Relaxed structures from a DFT study of ZrCp(NMe2)3 adsorbed on fluorinated rutile SnO2(110), with 4.7 terminal F and 4.7 bridging F per nm²

They can include metastable forms and reference structures, such as a clean host or a free molecule. Learned potentials proposed many of the starting structures, and made any amorphous part.

A slab (C11F24H23N3O84Sn48Zr), relaxed in r2SCAN+rVV10 with the first 78 atoms held:
194
Lattice="11.7086 0 0 4.0184 10.9974 0 0 0 38" pbc="T T F"
F 2.622 1.834 5.001
F 5.241 3.667 5.001
F 7.865 5.499 5.001
F 10.487 7.33 5.001
F 13.108 9.16 5.001
F 4.019 10.996 5
F 7.162 0.92 5.77
F 9.783 2.751 5.77
F 12.404 4.586 5.769
F 3.317 6.419 5.77
F 5.939 8.251 5.77
F 8.559 10.085 5.769
Sn 11.705 0.003 6.897
Sn 2.618 1.837 6.897
Sn 5.239 3.67 6.898
Sn 7.86 5.502 6.898
Sn 10.481 7.336 6.897
Sn 13.102 9.168 6.897
O 9.626 0.186 7.003
O 4.697 1.655 7.011
O 12.247 2.019 7.004
O 7.318 3.487 7.01
O 3.159 3.853 7.006
O 9.939 5.321 7.011
O 5.781 5.686 7.006
O 12.559 7.154 7.012
O 8.402 7.519 7.005
O 3.473 8.987 7.01
O 11.023 9.352 7.005
O 6.094 10.82 7.011
Sn 5.851 0.004 7.1
Sn 8.472 1.837 7.101
Sn 11.093 3.67 7.098
Sn 13.714 5.503 7.1
Sn 4.627 7.336 7.1
Sn 7.248 9.169 7.099
O 7.161 0.921 8.353
O 9.782 2.755 8.352
O 12.402 4.587 8.352
O 3.316 6.42 8.352
O 5.937 8.254 8.352
O 8.558 10.087 8.352
O 11.704 0.006 8.982
O 2.617 1.838 8.983
O 5.239 3.671 8.984
O 7.86 5.503 8.984
O 10.481 7.336 8.983
O 13.102 9.17 8.983
Sn 1.308 0.92 10.277
Sn 3.929 2.753 10.277
Sn 6.55 4.586 10.278
Sn 9.171 6.419 10.278
Sn 11.792 8.252 10.277
Sn 14.413 10.085 10.277
O 9.217 0.771 10.363
Sn 7.162 0.921 10.416
O 5.106 1.071 10.364
O 11.839 2.604 10.364
Sn 9.783 2.753 10.415
O 7.727 2.903 10.363
O 2.751 4.437 10.364
Sn 12.404 4.586 10.414
O 10.348 4.736 10.364
O 5.373 6.27 10.362
Sn 3.317 6.42 10.415
O 12.969 6.569 10.362
O 7.994 8.103 10.363
Sn 5.938 8.252 10.415
O 3.882 8.402 10.363
O 10.614 9.936 10.362
Sn 8.559 10.085 10.415
O 6.503 10.235 10.362
O 11.706 0.004 11.594
O 2.618 1.837 11.595
O 5.239 3.671 11.595
O 7.86 5.504 11.595
O 10.482 7.336 11.595
O 13.102 9.169 11.594
O 7.159 0.918 12.463
O 9.784 2.753 12.46
O 12.408 4.588 12.463
O 3.319 6.42 12.466
O 5.938 8.252 12.467
O 8.556 10.083 12.466
Sn 11.706 0.003 13.625
Sn 2.619 1.837 13.627
Sn 5.239 3.67 13.627
Sn 7.861 5.503 13.627
Sn 10.482 7.336 13.629
Sn 13.102 9.167 13.627
O 9.65 0.153 13.711
O 4.674 1.687 13.712
O 12.271 1.986 13.711
O 7.295 3.52 13.71
O 3.184 3.819 13.711
O 9.917 5.353 13.71
O 5.806 5.651 13.716
O 12.537 7.185 13.712
O 8.427 7.485 13.715
O 3.449 9.02 13.714
O 11.047 9.317 13.711
O 6.071 10.853 13.713
Sn 5.848 0.001 13.773
Sn 8.471 1.835 13.764
Sn 11.096 3.671 13.764
Sn 13.718 5.504 13.775
Sn 4.628 7.336 13.78
Sn 7.248 9.168 13.78
O 7.164 0.919 15.082
O 9.782 2.756 15.076
O 12.403 4.583 15.086
O 3.316 6.419 15.094
O 5.939 8.252 15.095
O 8.56 10.086 15.095
O 11.706 0.005 15.708
O 2.619 1.839 15.712
O 5.238 3.667 15.71
O 7.867 5.5 15.712
O 10.484 7.334 15.715
O 13.098 9.166 15.712
Sn 1.31 0.917 16.944
Sn 6.547 4.59 16.942
Sn 14.415 10.079 16.94
Sn 3.929 2.752 16.952
Sn 9.171 6.422 16.952
Sn 11.793 8.249 16.958
O 9.248 0.741 17.093
Sn 7.165 0.915 17.145
O 5.091 1.105 17.105
O 11.853 2.564 17.107
Sn 9.777 2.758 17.133
O 7.699 2.934 17.091
O 2.774 4.401 17.092
O 10.327 4.767 17.102
O 5.397 6.238 17.096
O 12.944 6.596 17.105
O 8.018 8.07 17.103
O 3.858 8.432 17.093
O 10.641 9.902 17.098
O 6.483 10.268 17.096
Sn 12.408 4.583 17.154
Sn 3.318 6.417 17.17
Sn 5.938 8.253 17.171
Sn 8.56 10.085 17.172
F 11.707 0 18.304
F 2.612 1.838 18.308
F 5.239 3.672 18.307
F 7.865 5.494 18.309
F 10.483 7.329 18.314
F 13.105 9.177 18.309
F 7.226 0.919 19.072
F 9.729 2.764 19.065
F 12.404 4.535 19.077
F 3.311 6.409 19.085
F 5.932 8.262 19.086
F 8.579 10.108 19.089
H 11.848 2.131 19.945
H 9.764 0.424 20.038
H 7.142 3.24 19.977
H 10.098 4.08 20.757
C 11.951 1.861 21.006
C 7.184 3.663 20.989
H 7.846 4.528 20.973
C 10.122 0.286 21.069
H 0.938 1.012 21.065
H 6.467 1.137 21.054
H 11.452 5.128 21.102
H 9.796 5.786 21.122
H 14.884 10.476 21.068
H 6.171 4.002 21.247
C 10.418 4.922 21.394
H 12.383 2.724 21.514
N 10.669 1.522 21.56
H 13.27 10.978 21.657
N 7.647 2.646 21.906
C 6.676 1.583 22.033
H 5.724 1.973 22.425
H 7.028 0.798 22.702
N 10.311 4.602 22.815
Zr 9.526 2.745 22.851
H 11.838 5.907 23.432
H 10.212 6.596 23.474
C 10.787 5.676 23.649
H 8.662 0.034 24.243
H 11.251 0.663 24.52
C 9.048 0.982 24.588
C 10.416 1.312 24.736
H 10.702 5.417 24.704
C 8.281 2.108 24.97
H 7.204 2.175 24.962
C 10.494 2.644 25.209
C 9.176 3.134 25.356
H 11.403 3.192 25.403
H 8.896 4.124 25.683

A slab (C11F24H23N3O84Sn48Zr), relaxed in r2SCAN+rVV10 with the first 78 atoms held:
194
Lattice="11.7086 0 0 4.0184 10.9974 0 0 0 38" pbc="T T F"
F 2.622 1.834 5.001
F 5.241 3.667 5.001
F 7.865 5.499 5.001
F 10.487 7.33 5.001
F 13.108 9.16 5.001
F 4.019 10.996 5
F 7.162 0.92 5.77
F 9.783 2.751 5.77
F 12.404 4.586 5.769
F 3.317 6.419 5.77
F 5.939 8.251 5.77
F 8.559 10.085 5.769
Sn 11.705 0.003 6.897
Sn 2.618 1.837 6.897
Sn 5.239 3.67 6.898
Sn 7.86 5.502 6.898
Sn 10.481 7.336 6.897
Sn 13.102 9.168 6.897
O 9.626 0.186 7.003
O 4.697 1.655 7.011
O 12.247 2.019 7.004
O 7.318 3.487 7.01
O 3.159 3.853 7.006
O 9.939 5.321 7.011
O 5.781 5.686 7.006
O 12.559 7.154 7.012
O 8.402 7.519 7.005
O 3.473 8.987 7.01
O 11.023 9.352 7.005
O 6.094 10.82 7.011
Sn 5.851 0.004 7.1
Sn 8.472 1.837 7.101
Sn 11.093 3.67 7.098
Sn 13.714 5.503 7.1
Sn 4.627 7.336 7.1
Sn 7.248 9.169 7.099
O 7.161 0.921 8.353
O 9.782 2.755 8.352
O 12.402 4.587 8.352
O 3.316 6.42 8.352
O 5.937 8.254 8.352
O 8.558 10.087 8.352
O 11.704 0.006 8.982
O 2.617 1.838 8.983
O 5.239 3.671 8.984
O 7.86 5.503 8.984
O 10.481 7.336 8.983
O 13.102 9.17 8.983
Sn 1.308 0.92 10.277
Sn 3.929 2.753 10.277
Sn 6.55 4.586 10.278
Sn 9.171 6.419 10.278
Sn 11.792 8.252 10.277
Sn 14.413 10.085 10.277
O 9.217 0.771 10.363
Sn 7.162 0.921 10.416
O 5.106 1.071 10.364
O 11.839 2.604 10.364
Sn 9.783 2.753 10.415
O 7.727 2.903 10.363
O 2.751 4.437 10.364
Sn 12.404 4.586 10.414
O 10.348 4.736 10.364
O 5.373 6.27 10.362
Sn 3.317 6.42 10.415
O 12.969 6.569 10.362
O 7.994 8.103 10.363
Sn 5.938 8.252 10.415
O 3.882 8.402 10.363
O 10.614 9.936 10.362
Sn 8.559 10.085 10.415
O 6.503 10.235 10.362
O 11.706 0.004 11.594
O 2.618 1.837 11.595
O 5.239 3.671 11.595
O 7.86 5.504 11.595
O 10.482 7.336 11.595
O 13.102 9.169 11.594
O 7.155 0.912 12.451
O 9.799 2.762 12.454
O 12.417 4.595 12.472
O 3.316 6.42 12.478
O 5.934 8.249 12.476
O 8.544 10.073 12.467
Sn 11.708 0.005 13.627
Sn 2.62 1.838 13.634
Sn 5.238 3.669 13.632
Sn 7.861 5.503 13.63
Sn 10.481 7.334 13.632
Sn 13.103 9.166 13.626
O 9.648 0.156 13.721
O 4.676 1.684 13.722
Sn 8.476 1.839 13.713
O 12.274 1.989 13.733
O 7.298 3.517 13.718
O 3.186 3.819 13.743
O 9.918 5.351 13.729
O 12.535 7.187 13.743
O 8.425 7.484 13.741
O 3.448 9.023 13.745
O 11.044 9.318 13.729
O 6.072 10.854 13.741
Sn 9.856 10.991 13.745
Sn 11.111 3.681 13.764
Sn 13.719 5.506 13.799
O 5.806 5.648 13.751
Sn 4.625 7.334 13.792
Sn 7.24 9.163 13.792
O 7.165 0.93 15.048
O 9.774 2.747 15.062
O 12.395 4.582 15.129
O 3.316 6.419 15.125
O 5.936 8.253 15.121
O 8.571 10.093 15.113
O 11.695 0.029 15.729
O 2.634 1.838 15.744
O 5.258 3.632 15.742
O 7.881 5.476 15.736
O 10.475 7.332 15.74
O 13.083 9.188 15.729
Sn 14.423 10.073 16.947
Sn 1.317 0.918 16.969
Sn 3.929 2.759 16.999
Sn 6.542 4.598 16.962
Sn 9.167 6.418 16.984
Sn 11.793 8.245 16.967
Sn 7.158 0.925 17.056
Sn 9.792 2.749 17.082
O 5.392 6.241 17.142
O 8.014 8.068 17.142
O 3.857 8.434 17.13
O 6.492 10.269 17.144
O 9.229 0.741 17.179
O 5.114 1.106 17.216
O 11.838 2.561 17.17
O 7.719 2.922 17.197
O 2.774 4.406 17.163
Sn 12.408 4.586 17.212
O 10.304 4.738 17.2
Sn 3.316 6.421 17.204
O 12.942 6.598 17.152
Sn 5.935 8.253 17.199
O 10.659 9.931 17.182
Sn 8.558 10.075 17.179
F 11.692 0.011 18.339
F 13.086 9.207 18.35
F 2.615 1.829 18.357
F 5.27 3.671 18.362
F 7.851 5.492 18.355
F 10.48 7.348 18.352
F 12.348 4.533 19.14
F 3.297 6.461 19.13
F 5.912 8.296 19.125
F 8.629 10.049 19.121
F 7.334 0.996 19.169
F 9.706 2.535 19.168
H 7.78 3.965 20.343
H 11.003 9.654 20.308
H 5.389 0.309 20.409
H 3.771 9.47 20.391
Zr 8.783 1.331 20.628
H 13.8 9.013 20.649
H 0.501 0.666 20.738
H 6.01 2.853 20.774
C 14.611 9.62 21.042
N 10.226 0.029 21.105
H 8.999 4.887 21.198
H 11.16 1.937 21.35
C 8.215 4.132 21.334
C 5.618 0.691 21.417
C 11.387 0.865 21.433
C 5.415 2.175 21.365
C 11.096 9.763 21.389
H 12.049 9.363 21.73
N 6.99 0.198 21.757
N 8.771 2.905 21.88
H 10.289 9.193 21.857
C 4.257 2.477 21.977
H 3.785 3.45 21.99
H 7.427 4.545 21.975
H 14.879 9.25 22.04
C 4.483 0.213 22.285
H 11.734 0.679 22.457
H 8.31 10.176 22.529
C 3.684 1.261 22.551
H 10.255 3.846 23.047
H 2.737 1.219 23.073
C 9.443 3.112 23.142
C 7.239 0.352 23.206
H 8.286 0.128 23.418
H 7.021 1.379 23.494
H 9.87 2.178 23.514
H 10.624 10.668 23.78
H 8.743 3.486 23.901

A slab (C11F24H23N3O84Sn48Zr, net moment 2 μB), relaxed in r2SCAN+rVV10 with the first 78 atoms held:
194
Lattice="11.7086 0 0 4.0184 10.9974 0 0 0 38" pbc="T T F"
F 2.622 1.834 5.001
F 5.241 3.667 5.001
F 7.865 5.499 5.001
F 10.487 7.33 5.001
F 13.108 9.16 5.001
F 4.019 10.996 5
F 7.162 0.92 5.77
F 9.783 2.751 5.77
F 12.404 4.586 5.769
F 3.317 6.419 5.77
F 5.939 8.251 5.77
F 8.559 10.085 5.769
Sn 11.705 0.003 6.897
Sn 2.618 1.837 6.897
Sn 5.239 3.67 6.898
Sn 7.86 5.502 6.898
Sn 10.481 7.336 6.897
Sn 13.102 9.168 6.897
O 9.626 0.186 7.003
O 4.697 1.655 7.011
O 12.247 2.019 7.004
O 7.318 3.487 7.01
O 3.159 3.853 7.006
O 9.939 5.321 7.011
O 5.781 5.686 7.006
O 12.559 7.154 7.012
O 8.402 7.519 7.005
O 3.473 8.987 7.01
O 11.023 9.352 7.005
O 6.094 10.82 7.011
Sn 5.851 0.004 7.1
Sn 8.472 1.837 7.101
Sn 11.093 3.67 7.098
Sn 13.714 5.503 7.1
Sn 4.627 7.336 7.1
Sn 7.248 9.169 7.099
O 7.161 0.921 8.353
O 9.782 2.755 8.352
O 12.402 4.587 8.352
O 3.316 6.42 8.352
O 5.937 8.254 8.352
O 8.558 10.087 8.352
O 11.704 0.006 8.982
O 2.617 1.838 8.983
O 5.239 3.671 8.984
O 7.86 5.503 8.984
O 10.481 7.336 8.983
O 13.102 9.17 8.983
Sn 1.308 0.92 10.277
Sn 3.929 2.753 10.277
Sn 6.55 4.586 10.278
Sn 9.171 6.419 10.278
Sn 11.792 8.252 10.277
Sn 14.413 10.085 10.277
O 9.217 0.771 10.363
Sn 7.162 0.921 10.416
O 5.106 1.071 10.364
O 11.839 2.604 10.364
Sn 9.783 2.753 10.415
O 7.727 2.903 10.363
O 2.751 4.437 10.364
Sn 12.404 4.586 10.414
O 10.348 4.736 10.364
O 5.373 6.27 10.362
Sn 3.317 6.42 10.415
O 12.969 6.569 10.362
O 7.994 8.103 10.363
Sn 5.938 8.252 10.415
O 3.882 8.402 10.363
O 10.614 9.936 10.362
Sn 8.559 10.085 10.415
O 6.503 10.235 10.362
O 11.706 0.004 11.594
O 2.618 1.837 11.595
O 5.239 3.671 11.595
O 7.86 5.504 11.595
O 10.482 7.336 11.595
O 13.102 9.169 11.594
O 7.159 0.922 12.462
O 9.787 2.757 12.465
O 12.406 4.591 12.468
O 3.316 6.422 12.47
O 5.933 8.253 12.47
O 8.553 10.082 12.467
Sn 11.705 0.005 13.626
Sn 2.62 1.838 13.627
Sn 5.238 3.671 13.627
Sn 7.86 5.502 13.627
Sn 10.48 7.336 13.626
Sn 13.102 9.169 13.624
O 9.649 0.155 13.711
O 4.677 1.687 13.723
O 12.272 1.988 13.727
O 7.294 3.518 13.725
O 3.185 3.818 13.723
O 9.915 5.354 13.724
O 5.806 5.65 13.725
O 12.536 7.188 13.735
O 8.424 7.485 13.725
O 3.449 9.021 13.732
O 11.045 9.319 13.713
O 6.071 10.853 13.727
Sn 5.85 0.002 13.76
Sn 8.473 1.836 13.759
Sn 11.098 3.674 13.775
Sn 13.717 5.504 13.784
Sn 4.626 7.335 13.784
Sn 7.243 9.167 13.779
O 7.169 0.906 15.089
O 9.771 2.753 15.091
O 12.409 4.577 15.104
O 3.322 6.413 15.105
O 5.946 8.243 15.106
O 8.565 10.095 15.098
O 11.692 0.022 15.716
O 2.636 1.832 15.724
O 5.242 3.664 15.724
O 7.861 5.491 15.724
O 10.461 7.356 15.716
O 13.081 9.2 15.717
Sn 1.304 0.93 16.948
Sn 11.794 8.243 16.939
Sn 14.418 10.08 16.95
Sn 3.931 2.76 16.963
Sn 6.544 4.589 16.956
Sn 9.164 6.424 16.958
O 9.246 0.746 17.145
Sn 7.187 0.887 17.14
O 11.847 2.572 17.141
Sn 9.775 2.774 17.142
O 2.775 4.405 17.131
O 10.323 4.775 17.085
O 5.396 6.24 17.133
O 12.948 6.602 17.098
O 3.855 8.434 17.1
O 6.471 10.273 17.083
O 5.13 1.121 17.189
O 7.671 2.899 17.174
Sn 12.403 4.591 17.179
Sn 3.316 6.42 17.182
O 8.021 8.084 17.156
Sn 5.932 8.256 17.181
O 10.624 9.898 17.173
Sn 8.535 10.104 17.154
F 0.003 0.002 18.314
F 2.628 1.829 18.325
F 5.239 3.683 18.34
F 7.862 5.486 18.325
F 10.5 7.311 18.312
F 13.096 9.168 18.316
F 9.652 2.859 19.072
F 12.375 4.595 19.099
F 3.285 6.462 19.105
F 5.907 8.31 19.103
F 8.467 10.237 19.089
F 7.395 0.652 19.201
H 10.063 9.028 19.781
H 7.68 3.324 20.007
H 4.883 1.201 20.112
H 11.102 1.233 20.254
H 3.861 9.796 20.375
H 12.458 8.064 20.534
H 4.625 2.911 20.599
C 10.503 9.092 20.758
C 5.074 1.959 20.884
C 7.093 3.343 20.938
H 6.366 4.156 20.886
C 10.457 1.091 21.123
H 9.7 1.887 21.06
N 6.487 2.057 21.128
N 13.864 10.771 21.144
C 11.759 8.599 21.16
H 14.401 8.734 21.157
C 14.858 9.72 21.203
Zr 7.867 0.13 21.315
H 7.823 3.525 21.733
H 4.581 1.582 21.789
C 9.896 9.726 21.866
H 8.916 10.179 21.86
H 11.039 1.275 22.037
H 3.737 9.793 22.131
C 11.936 8.922 22.527
C 10.777 9.603 22.968
H 12.804 8.693 23.126
N 8.164 1.091 23.265
H 6.391 2.22 23.392
H 9.956 0.053 23.613
C 7.204 1.857 24.018
H 10.6 9.967 23.969
C 9.208 0.631 24.15
H 7.68 2.722 24.502
H 9.702 1.479 24.646
H 6.761 1.256 24.83
H 12.815 10.996 24.955

A slab (C11F24H23N3O84Sn48Zr, net moment 2 μB), relaxed in r2SCAN+rVV10 with the first 78 atoms held:
194
Lattice="11.7086 0 0 4.0184 10.9974 0 0 0 38" pbc="T T F"
F 2.622 1.834 5.001
F 5.241 3.667 5.001
F 7.865 5.499 5.001
F 10.487 7.33 5.001
F 13.108 9.16 5.001
F 4.019 10.996 5
F 7.162 0.92 5.77
F 9.783 2.751 5.77
F 12.404 4.586 5.769
F 3.317 6.419 5.77
F 5.939 8.251 5.77
F 8.559 10.085 5.769
Sn 11.705 0.003 6.897
Sn 2.618 1.837 6.897
Sn 5.239 3.67 6.898
Sn 7.86 5.502 6.898
Sn 10.481 7.336 6.897
Sn 13.102 9.168 6.897
O 9.626 0.186 7.003
O 4.697 1.655 7.011
O 12.247 2.019 7.004
O 7.318 3.487 7.01
O 3.159 3.853 7.006
O 9.939 5.321 7.011
O 5.781 5.686 7.006
O 12.559 7.154 7.012
O 8.402 7.519 7.005
O 3.473 8.987 7.01
O 11.023 9.352 7.005
O 6.094 10.82 7.011
Sn 5.851 0.004 7.1
Sn 8.472 1.837 7.101
Sn 11.093 3.67 7.098
Sn 13.714 5.503 7.1
Sn 4.627 7.336 7.1
Sn 7.248 9.169 7.099
O 7.161 0.921 8.353
O 9.782 2.755 8.352
O 12.402 4.587 8.352
O 3.316 6.42 8.352
O 5.937 8.254 8.352
O 8.558 10.087 8.352
O 11.704 0.006 8.982
O 2.617 1.838 8.983
O 5.239 3.671 8.984
O 7.86 5.503 8.984
O 10.481 7.336 8.983
O 13.102 9.17 8.983
Sn 1.308 0.92 10.277
Sn 3.929 2.753 10.277
Sn 6.55 4.586 10.278
Sn 9.171 6.419 10.278
Sn 11.792 8.252 10.277
Sn 14.413 10.085 10.277
O 9.217 0.771 10.363
Sn 7.162 0.921 10.416
O 5.106 1.071 10.364
O 11.839 2.604 10.364
Sn 9.783 2.753 10.415
O 7.727 2.903 10.363
O 2.751 4.437 10.364
Sn 12.404 4.586 10.414
O 10.348 4.736 10.364
O 5.373 6.27 10.362
Sn 3.317 6.42 10.415
O 12.969 6.569 10.362
O 7.994 8.103 10.363
Sn 5.938 8.252 10.415
O 3.882 8.402 10.363
O 10.614 9.936 10.362
Sn 8.559 10.085 10.415
O 6.503 10.235 10.362
O 11.706 0.004 11.594
O 2.618 1.837 11.595
O 5.239 3.671 11.595
O 7.86 5.504 11.595
O 10.482 7.336 11.595
O 13.102 9.169 11.594
O 7.158 0.918 12.464
O 9.782 2.752 12.46
O 12.408 4.59 12.462
O 3.319 6.422 12.467
O 5.938 8.253 12.468
O 8.556 10.084 12.467
Sn 11.705 0.004 13.624
Sn 2.619 1.838 13.626
Sn 5.239 3.671 13.627
Sn 7.86 5.504 13.627
Sn 10.482 7.337 13.629
Sn 13.101 9.168 13.627
O 9.649 0.154 13.714
O 4.674 1.688 13.715
O 12.27 1.988 13.713
O 7.295 3.521 13.712
O 3.183 3.82 13.714
O 9.917 5.354 13.712
O 5.806 5.653 13.719
O 12.537 7.186 13.714
O 8.427 7.485 13.719
O 3.448 9.021 13.718
O 11.046 9.318 13.714
O 6.07 10.854 13.717
Sn 5.847 0.002 13.777
Sn 8.469 1.835 13.763
Sn 11.096 3.673 13.76
Sn 13.718 5.506 13.775
Sn 4.628 7.338 13.781
Sn 7.248 9.169 13.781
O 7.164 0.92 15.088
O 9.781 2.758 15.074
O 12.401 4.584 15.086
O 3.314 6.422 15.097
O 5.938 8.254 15.098
O 8.559 10.088 15.099
O 11.704 0.008 15.71
O 2.618 1.841 15.713
O 5.239 3.668 15.712
O 7.867 5.499 15.715
O 10.485 7.335 15.718
O 13.096 9.167 15.714
Sn 1.31 0.919 16.942
Sn 6.546 4.592 16.945
Sn 14.414 10.081 16.939
Sn 3.928 2.755 16.952
Sn 9.17 6.424 16.952
Sn 11.792 8.252 16.961
O 9.247 0.743 17.101
O 5.089 1.108 17.115
O 11.851 2.567 17.116
Sn 9.774 2.76 17.125
O 7.699 2.936 17.099
O 2.772 4.404 17.092
Sn 12.408 4.585 17.15
O 10.327 4.769 17.116
O 5.397 6.241 17.102
O 12.942 6.598 17.114
O 8.017 8.072 17.108
O 3.857 8.435 17.1
O 10.64 9.905 17.108
O 6.481 10.271 17.102
Sn 7.163 0.917 17.154
Sn 3.318 6.42 17.173
Sn 5.937 8.255 17.174
Sn 8.558 10.087 17.176
F 11.703 0.01 18.311
F 2.606 1.842 18.312
F 5.231 3.679 18.307
F 7.867 5.496 18.314
F 10.482 7.329 18.32
F 13.106 9.182 18.315
F 7.233 0.921 19.084
F 9.735 2.759 19.064
F 12.418 4.525 19.08
F 3.308 6.412 19.089
F 5.928 8.268 19.091
F 8.573 10.105 19.094
H 11.864 2.389 19.924
H 6.894 3.247 20.026
H 9.607 0.621 20.067
H 9.748 4.264 20.562
H 11.081 5.385 20.667
H 0.923 1.123 20.907
C 11.982 2.004 20.947
H 7.539 4.64 20.918
H 9.404 5.976 20.867
H 14.901 10.665 20.872
C 10.12 0.437 21.022
C 6.982 3.709 21.015
C 10.102 5.161 21.102
H 6.579 1.114 21.193
H 5.97 3.953 21.363
N 10.686 1.68 21.471
H 12.446 2.803 21.527
H 9.356 0.088 21.72
N 7.634 2.779 21.923
C 6.784 1.621 22.142
N 10.195 4.923 22.54
H 5.822 1.921 22.579
Zr 9.492 3.05 22.747
H 7.255 0.904 22.817
H 11.737 6.306 22.89
H 10.103 6.948 23.091
C 10.729 6.06 23.248
H 8.987 0.344 24.326
H 11.55 1.131 24.296
H 10.779 5.86 24.318
C 9.348 1.329 24.583
C 10.703 1.745 24.566
C 8.558 2.425 24.993
C 10.751 3.096 24.976
H 11.639 3.704 25.045
H 7.483 2.433 25.094
C 9.427 3.521 25.23
H 9.124 4.509 25.543
